| Compound | Symmetry | Functional | Remark | Result |
|---|---|---|---|---|
| Br1 Cu2 N1 | P4̄m2, no. 115 | PET-OMAD-S (machine-learned potential) | without LO-TO splitting | highest optical phonon frequency at Γ 543 cm⁻¹ |
| As1 P1 Rh4 | R3̄m, no. 166 | r²SCAN+rVV10 | - | DOS near EF (about ±0.2 eV) 0.317 states/eV per atom |